Within r2SCAN+rVV10, CdMn<sub>2</sub>S<sub>4</sub> (space group I4<sub>1</sub>/amd, no. 141) is found to have a largest atomic moment of 3.62 μB, a magnetisation of 0.00 T and a lead of parallel spins over the best other order of -39.4 meV per magnetic atom.

TiNbO<sub>4</sub> (space group I-4m2, no. 119) was studied in r²SCAN, where its largest atomic moment equals 0.40 μB, its magnetisation equals 0.11 T, its size of the spin polarisation at Fermi level equals 79 % and its lead of parallel spins over the best other order equals 5.3 meV per magnetic atom.